When the etch step (*Si)2(*SiF)SiF + HF(g) → (*Si)(*SiF)SiF2 + *SiH (HF breaking the Si-Si back bond; doped with P; P in place of a subsurface Si, two bonds from the site) on Si(100)-(2×1):F with one F per dimer atom (1.18 nm² slab model) is calculated with transition-state theory on r2SCAN+rVV10 (remark: this method missed its lab check on barriers; a state is metallic, and so sensitive to the k-mesh; for very heavy doping, and the dopant's effect is uncertain by about 0.1 eV), the log10 of the rate of crossing the barrier in s⁻¹ (from the gas at 1 Torr, per free site, 25 °C) is -15.8, the log10 of the rate of crossing the barrier in s⁻¹ (from the gas at 1 Torr, per free site, 250 °C) is -7.7, the log10 of the rate of crossing the barrier in s⁻¹ (from the gas at 1 Torr, per free site, 600 °C) is -3.3, the log10 of the rate constant of crossing the barrier in s⁻¹ (from the adsorbed state, 25 °C) is -13.5, the log10 of the rate constant of crossing the barrier in s⁻¹ (from the adsorbed state, 250 °C) is -2.4 and the log10 of the rate constant of crossing the barrier in s⁻¹ (from the adsorbed state, 600 °C) is 3.5.
When the reaction O-SiMe2(NMe2)* + H2O → O-SiMe(NMe2)(OH)* + CH4 (co-reactant's ligand exchange; following O-H* + SiMe2(NMe2)2 → O-SiMe2(NMe2)* + HNMe2; the grafted Si is bonded to one O of the surface) on alpha-cristobalite SiO<sub>2</sub> (101) surface, single silanol coverage 4.9 /nm² (lateral cell area of 1.63 nm²) is calculated with transition-state theory on r2SCAN+rVV10 (remark: this method missed its lab check on barriers; a higher saddle may lie on the way), the log10 of the rate of crossing the barrier in s⁻¹ (from the gas at 1 Torr, per free site, 100 °C) is -19.5, the log10 of the rate of crossing the barrier in s⁻¹ (from the gas at 1 Torr, per free site, 200 °C) is -15.0, the log10 of the rate of crossing the barrier in s⁻¹ (from the gas at 1 Torr, per free site, 300 °C) is -12.0, the log10 of the rate of crossing the barrier in s⁻¹ (from the gas at 1 Torr, per free site, 400 °C) is -9.9, the log10 of the rate constant of crossing the barrier in s⁻¹ (from the adsorbed state, 100 °C) is -17.9 and the log10 of the rate constant of crossing the barrier in s⁻¹ (from the adsorbed state, 200 °C) is -11.5.